Simulation summary

harmonic transition-state theory on r2SCAN+rVV10//rev-vdW-DF2 predicts that CH3CH2I* → C2H5* + I* on Ir(111) precovered with 1.9 hfac nm⁻² (1.61 nm² cell, hfac: hexafluoroacetylacetonate) (remark: the same calculation in rev-vdW-DF2 missed its lab check on clean surfaces' barriers; further bonds break past the saddle) has a decadic logarithm of the forward rate coefficient in s⁻¹ at 200 °C of 9.8, a decadic logarithm of the forward rate coefficient in s⁻¹ at 300 °C of 10.3, a decadic logarithm of the forward rate coefficient in s⁻¹ at 400 °C of 10.6 and a log10 of the reverse reaction rate per site in s⁻¹ at unit coverages and 300 °C of 0.3.

harmonic transition-state theory on rev-vdW-DF2 gives the bond scission of adsorbed CHCHCCHCCH that gives CHCCHCCHC* and H* on rhodium (100) (remark: this method missed its lab check on barriers) a decadic logarithm of the forward rate coefficient in s⁻¹ at 200 °C of 7.1, a decadic logarithm of the forward rate coefficient in s⁻¹ at 300 °C of 8.2, a decadic logarithm of the forward rate coefficient in s⁻¹ at 400 °C of 9.0 and a log10 of the reverse reaction rate per site in s⁻¹ at unit coverages and 300 °C of 7.0.

harmonic transition-state theory on rev-vdW-DF2 predicts that the reaction chd* → cyclo[CH2CHCHCHCHCH]* + H* on Ru(0001) precovered with 1.3 cod per nm² (1.59 nm² cell, chd: 1,3-cyclohexadiene, cod: 1,5-cyclooctadiene) (remark: this method missed its lab check on clean surfaces' barriers; an adsorbed state may be short-lived; may be too fast, as any rise to the separated fragments isn't counted) has a decadic logarithm of the forward rate coefficient in s⁻¹ at 200 °C of 13.0, a decadic logarithm of the forward rate coefficient in s⁻¹ at 300 °C of 13.1 and a decadic logarithm of the forward rate coefficient in s⁻¹ at 400 °C of 13.1.